| Formula | Case | Method | Remark | Shortest nonbonded distance from Ru of the adsorbed species to Cl of the substrate surface [Å] | Largest Ru-C bond length change upon adsorption [Å] |
|---|---|---|---|---|---|
| RuCp2 adsorbed on Ge(111), with one Cl on each top Ge atom | molecularly adsorbed at 0.80 per nm² | r2SCAN+rVV10 | the gap nearly closes, so it's sensitive to the cell and method | 3.74 | 0.011 |